Computed values

With GGA-PBE, we obtain for CoFe (010) (Cmmm) (thickness t = 6.1 Å) a magnetization M of 2.3 μB per atom.
With GGA-PBE, we obtain for a (100) surface slab of vanadium(IV) oxide (thickness ~9 Å, Se replacing the outermost O atoms) a magnetization M of 0.4 μB per atom.
With GGA-PBEsol, we obtain for Al2CeGa2 (100) (I4/mmm) (thickness t = 4.2 Å) a magnetization M of 0.2 μB per atom.
Calculations on the (111) surface of L12 Ni3Fe (Pm-3m) (4.1 Å film) with vdW-DF-cx yield a magnetization M of 1.2 μB per atom.
Calculations on Fe3NiPdPt (Pm) with BLYP yield a magnetization M of 1.6 μB per atom.
With GGA-PBE, we obtain for MnFePdNi5 (P4/mmm) a magnetization M of 1.2 μB per atom.
With DFT-LDA, we obtain for CoTi (110) (Pm-3m) (thickness t = 6.2 Å) (remark: doubtful) a magnetization M of 0.0 μB per atom.
With GGA-PBEsol, we obtain for diiron carbide (001) (Pnnm) (thickness t = 5.6 Å) a magnetization M of 1.2 μB per atom.
With BLYP, we obtain for CrCuS4Ti (Imma) a magnetization M of 0.4 μB per atom.
With GGA-PBEsol, we obtain for CdMnTe2 (11-20) (P3m1) (thickness t = 6.8 Å) (remark: not the ground state) a magnetization M of 1.2 μB per atom.
Calculations on CsCoCl3 (P63/mmc) with DFT-LDA yield a magnetization M of 0.6 μB per atom.
With LDA+U, we obtain for La3O6V (P-62m) a magnetization M of 0.2 μB per atom.
Calculations on C4Cr3Nb (100) (C2/m) (thickness t = 14.4 Å) with GGA-PBE yield a magnetization M of 0.5 μB per atom.
With HSE06 hybrid DFT, we obtain for a 2D sheet of Br3Cl2Cr2I a magnetization M of 0.8 μB per atom.
With GGA-PBEsol, we obtain for a (110) slab of tetrataenite (FeNi) (thickness t = 8.7 Å) a magnetization M of 1.7 μB per atom.
With HSE06 hybrid DFT, we obtain for a sheet of NiPS3 (remark: not the ground state) a magnetization M of 0.4 μB per atom.
Calculations on Gd3InN (Pm-3m) with PW91 yield a magnetization M of 4.3 μB per atom.
Calculations on Ag2Cr3S2Se4Te (P3) with GGA-PBEsol yield a magnetization M of 0.2 μB per atom.
Calculations on a (110) surface slab of iron rhodium (thickness ~11 Å, Zr replacing the outermost Fe atoms) with GGA-PBE yield a magnetization M of 1.2 μB per atom.
With HSE06+D3(BJ)-ATM, we obtain for the (010) surface of TiVO4 (Pmn21) (3.7 Å film) a magnetization M of 0.2 μB per atom.
With GGA-PBE, we obtain for Fe3Ni2Pt (Cmmm) a magnetization M of 1.6 μB per atom.
With GGA-PBE, we obtain for NiPt (100) (C2/m) (thickness t = 4.4 Å) a magnetization M of 0.6 μB per atom.
With GGA-PBEsol, we obtain for a (001) surface slab of manganous oxide (thickness t ≈ 11 Å) (remark: not the ground state) a magnetization M of 2.4 μB per atom.
Calculations on the (010) surface of Co9Cu (Amm2) (6.3 Å film) with DFT-LDA yield a magnetization M of 1.6 μB per atom.
With rVV10, we obtain for a 2D sheet of ClINiO8 (R3) (2L) a magnetization M of 0.2 μB per atom.
Calculations on Co3Fe2Ni6Ru (Cm) with AM05 yield a magnetization M of 1.0 μB per atom.
Calculations on face-centered cubic cobalt metal with AM05 yield a magnetization M of 1.6 μB per atom. In the lab, it shows a saturation moment per atom of 1.7 μB (close-packed cubic).
Calculations on a 2D sheet of iron thiogallate (P-3m1) (2L) with DFT-LDA yield a magnetization M of 0.5 μB per atom.
Calculations on BrCl5Ni3 (Cm) with vdW-DF2 yield a magnetization M of 0.7 μB per atom.
Calculations on CoFe2Ni (100) (Pmma) (thickness t = 3.5 Å) with GGA-PBEsol yield a magnetization M of 2.0 μB per atom.
Calculations on AsBaMoO8P (Cm) with GGA-PBE yield a magnetization M of 0.2 μB per atom.
With HSEsol, we obtain for B6Mn2Ti (R-3m) a magnetization M of 0.7 μB per atom.